Computed values

Ni2ErB2 [#15], (11-1) face, spin polarization neglected | r²SCAN | vacuum work function: 2.86 eV
Zr8Lu7N16 [#166], (0001) face | r²SCAN | vacuum work function: 6.41 eV
FeNiSi4 [P4/mmm], (112) surface, no spin | r²SCAN | vacuum work function: 4.84 eV
RaSc2Os [P4/nmm], (001) surface | r²SCAN | vacuum work function: 2.52 eV
Sc5Te4Se4 [#12], (001) face | r²SCAN+rVV10 | vacuum work function: 6.83 eV
TcMo3V4 [#166], (10-11) face | r²SCAN | vacuum work function: 3.82 eV
Ti3Mo2Ru2 [R-3m], (11-23) surface | r²SCAN | vacuum work function: 3.91 eV
AlPt2 [#62], (012) face | r²SCAN | vacuum work function: 5.00 eV